Computed values

We ran HISS on a near-interface N dangling bond with two Si back bonds for Si3N4 on polar-oriented Al0.25Ga0.75N (4.6 Å into the amorphous Si3N4 from interface 2, the N face, (000-1), of Al0.25Ga0.75N against Si3N4) (remark: one site in one model; shallow levels aren't counted; the defect moves or rebonds away from this site) and found that its preferred charge state in the p-type limit (Fermi level at the Al0.25Ga0.75N VBM) is 1 e and its favored charge state under n-type-limit conditions, E_F = E_C of Al0.25Ga0.75N is -1 e.
We ran r²SCAN + one-dimensional multiphonon theory with HSE06 coupling on silicon replacing aluminum in θ-Al2O3 (on the Al site with 4 O neighbours at a mean 1.77 Å, net spin 0 μB at charge +1 and 1 μB at charge 0) (remark: one charge is never the lowest (negative U); such values missed their lab check badly, and real capture can be far faster) and found that its σ_p(T = 300 K) for direct multiphonon capture of a hole at a defect of charge 0 is 2.3e-23 cm².
When the reaction O-H* + WF6 → O-WF5* + HF (first ligand exchange) on hydroxylated bixbyite In2O3(111) with 3.4 bridging OH/nm² (1.78 nm² cell) is calculated with r²SCAN+rVV10 (remark: not checked against measurements), the E(separated products, best site found) − E(separated reactants) is -1.43 eV.
When randomly placed F atoms on N sites in Ta2N (space group P-3m1) (3.0 per 100 lattice sites, or 9% of the N sites, atoms at rest, averaged over directions) is calculated with r²SCAN + Kubo-Greenwood on PBEsol geometries (remark: many defects may have changed form on relaxing), the ρ_res is 65.6 micro-ohm cm and the residual resistivity per unit defect concentration is 22 μΩ cm per % of sites.